Computed values

Within r2SCAN+rVV10, C12H26S2 in P-1 is found to have a heat of formation of -0.17 eV per atom.
Within r²SCAN, Ir2FeSi in P4/mmm is found to have a heat of formation of -0.41 eV per atom.